We ran DFT-HSE06 on monoclinic ordered Sc$_{0.4}$In$_{0.2}$Al$_{0.4}$N [C2/m] and found that its theoretical smallest direct gap is 3.223 eV.